{"formula": "ordered Ca4As2.5P0.5", "sg": "I-4, tetragonal", "case": "silicon at the arsenic position (site 1 of 2), 1 in 10", "xc": "TM", "density of states within about 0.4 eV of the Fermi energy [states/eV per atom]": 0.509}